First-principles data

## amorphous InGaZnO4, O atom (bonded to 2 Ga and 2 Zn; 3.32 Å from the defect) at interstitial H (charge -1; as H on metal; nearest metals Ga at 1.6 Å, In at 2.5 Å, In at 2.8 Å, In at 3.1 Å and Ga at 3.2 Å)
DFT (r2SCAN) results
remark: such values missed their lab check; a learned potential made the glass; usually not the lowest form at this charge
quadrupole coupling C_Q of ¹⁷O: -3.45 MHz
field-gradient asymmetry η: 0.42